Computed values

amorphous InGaZnO4, 11 O atoms (those within 4 Å of the defect) at an O vacancy (charge +2; the missing O was bonded to 2 Ga and 1 Zn; nearest metals Zn at 1.9 Å, Ga at 2.1 Å, Ga at 2.7 Å, In at 3.6 Å and Ga at 3.8 Å) by r2SCAN meta-GGA (remark: not checked against measurements; a learned potential made the glass; includes a lasting rearrangement of the glass; without the cell's charged background, about 0.2 eV higher per unit of positive charge) -> mean initial-state O 1s binding-energy shift (relative to the same atoms without the defect) -0.18 eV